Calculated properties

## beta-Si$_3$N$_4$, complex of a missing Si atom and an interstitial O atom, charge +3, spin 1/2, about C1 symmetry
DD-PBE0 on HSE06 geometries results
net spin on all the N atoms: 0.89 electrons
net spin on all the O atoms: 0.05 electrons
net spin on all the Si atoms: 0.05 electrons

## sinoite (Si$_2$N$_2$O), complex of a missing O atom and a missing Si atom, charge -1, spin 1/2, about C1 symmetry
PBEsol on HSE06 geometries results
net spin on all the N atoms: 0.95 electrons
net spin on all the O atoms: 0.01 electrons
net spin on all the Si atoms: 0.04 electrons